DFT results

polar orthorhombic Hf0.5Zr0.5O2 (space group 29) with cation-site Ca at 3.12% and compensating O vacancies on 1.56% of the O sublattice ((001) film, -1% biaxial strain, one Zr16Hf15CaO63 SQS) was studied in r2SCAN+rVV10 (remark: not checked against measurements), where its lattice parameter a equals 5.200 Å, its unit-cell edge b equals 4.994 Å and its lattice constant c equals 5.117 Å.